Computed values

DFT (PBEsol) predicts that Y$_{2}$Cu$_{2}$GeSn (No. 156) has a formation energy of -0.68 eV atom⁻¹.